{"formula": "bulk Janus 3R-MoSSe", "case": "sheet, 2-layer slab", "xc": "HSE06", "computed smallest direct gap [eV]": 1.340}
{"formula": "P-AuBr", "case": "sheet, 2-layer slab", "xc": "MS2", "computed smallest direct gap [eV]": 1.944}
{"formula": "In2TeSe", "sg": "R3m", "case": "sheet, 2 layers", "xc": "r2SCAN+D3(BJ)", "computed smallest direct gap [eV]": 1.228}
{"formula": "ordered Sc₀.₂₅In₀.₂₅Al₀.₅N", "sg": "P3m1, #156", "xc": "r2SCAN+D3(BJ)", "computed smallest direct gap [eV]": 1.985}